Calculated properties

orthorhombic GeSi5 (space group Imm2, no. 44), substitutional magnesium on the silicon site (Mg_Si) (next to 2 Ge and 2 Si), substitution level 1/25; PBE; energy of substitution 2.0 eV
trigonal Mo2WS5Se (space group P3m1, no. 156), substitutional aluminum on the tungsten site (Al_W), substitution level 1/4; PET-OMat-S (machine-learned potential) (remark: doubtful: it includes the strain energy of another functional's geometry); energy of substitution 2.3 eV
trigonal Mg2Cd4S5Se (space group P3m1, no. 156), substitutional indium on the magnesium site (In_Mg) (next to 1 S and 3 Se), substitution level 1/6; MACE-MPA-0 (machine-learned potential); energy of substitution 1.8 eV
herzenbergite (stannous sulfide), substitutional chlorine on the sulfur site (Cl_S), +2.4% biaxial strain in the (100) plane, 1/16 doping; rVV10 (remark: doubtful); energy of substitution 0.0 eV
orthorhombic TiSnS4 (titanium tin sulfide) (space group Imma, no. 74), substitutional bismuth on the tin site (Bi_Sn), substitution level 1/6; PET-OMat-S (machine-learned potential); energy of substitution 0.7 eV
trigonal W2Mo2S3Se5 (space group P3m1, no. 156), substitutional bismuth on the tungsten site (Bi_W) (next to 6 Se), substitution level 1/6; r2SCAN+rVV10 (remark: doubtful: it includes the strain energy of another functional's geometry); energy of substitution 5.4 eV
trigonal SnGe (tin germanide) (space group P3m1, no. 156), substitutional lead on the tin site (Pb_Sn), substitution level 1/18; PBE; energy of substitution 0.5 eV
Y2CO (space group R-3m), F substituting for O, 1 in 7; r2SCAN; energy of substitution 0.4 eV